First-principles data

Task: estimate the HSE06@PBE result for Al2As4Ga4PSb (C2) ((001) biaxial strain, ε = -2%).
Answer: theoretical band-gap energy 1.30 eV

Task: estimate the GW (G₀W₀@PBE) result for t-zirconium oxide ((110) biaxial strain, ε = +2%).
Answer: theoretical band-gap energy 5.46 eV
Experiment gives unstrained ZrO2 (tetragonal, P42/nmc) a band gap of 5.8 eV.

Task: estimate the GW (G₀W₀@PBE) result for germanium(IV) sulfide (P4_2/nmc).
Answer: theoretical band-gap energy 2.17 eV
Experimentally, GeS2 (phase not stated) has a band gap of 3.4 eV.

Q: What does DFT (PBE) give for LaO6TaV (P312)?
A: The theoretical band-gap energy is 0.00 eV.